| Compound | System | Functional | Remark | Result |
|---|---|---|---|---|
| H-covered Si(111) | reaction Si3H8(g) + H* → SiH3* + Si2H6(g) (exchange with a surface group; the molecule's Si atom gives one of its own H atoms to the leaving group, and takes the surface's) at a surface Si atom, 1.15 nm² cell | transition-state theory on RPBE//r2SCAN+rVV10 | not checked against measurements; a higher saddle may lie on the way | log10 of the rate of crossing the barrier in s⁻¹ (from the gas at 1 Torr, per free site, 400 °C) -14.2; log10 of the rate of crossing the barrier in s⁻¹ (from the gas at 1 Torr, per free site, 600 °C) -10.5; log10 of the rate of crossing the barrier in s⁻¹ (from the gas at 1 Torr, per free site, 800 °C) -8.2; log10 of the rate of crossing the barrier in s⁻¹ (from the gas at 1 Torr, per free site, 1000 °C) -6.5 |
| hydroxylated α-cristobalite SiO2(101) surface with a single-silanol density of 4.9 OH/nm² | etch step (*O)2SiF2 + HF(g) → (*O)SiF3 + *OH (HF breaking the Si-O back bond, with a neighbouring group of the surface as the proton's relay; once the site has reacted with 1 HF), cell area 1.63 nm² | transition-state theory on ωB97M-V//r2SCAN+rVV10 with a CCSD(T) cluster correction | r2SCAN+rVV10 missed its lab check on barriers | log10 of the rate of crossing the barrier in s⁻¹ (from the gas at 1 Torr, per free site, 25 °C) -20.7; log10 of the rate of crossing the barrier in s⁻¹ (from the gas at 1 Torr, per free site, 250 °C) -11.4; log10 of the rate of crossing the barrier in s⁻¹ (from the gas at 1 Torr, per free site, 600 °C) -6.5; log10 of the rate constant of crossing the barrier in s⁻¹ (from the adsorbed state, 25 °C) -17.9; log10 of the rate constant of crossing the barrier in s⁻¹ (from the adsorbed state, 250 °C) -5.3; log10 of the rate constant of crossing the barrier in s⁻¹ (from the adsorbed state, 600 °C) 1.3 |